Simulation summary

* monoclinic Tl2Ge2S5 (No. 15): r2SCAN+rVV10 hull distance 0.0 meV per atom, cohesive energy (E_coh) 3.62 eV atom⁻¹, ρ_calc 5.06 g/cm3, heat of formation with spin-orbit effects included -0.451 eV atom⁻¹ [experiment: Tl2Ge2S5 (monoclinic): density = 5.03 g/cm³ (X-ray density)]
* orthorhombic gadolinium vanadium oxide (Gd3VO7) (No. 20): r2SCAN hull distance 75 meV per atom, cohesive energy (E_coh) 6.72 eV atom⁻¹, ρ_calc 7.27 g/cm3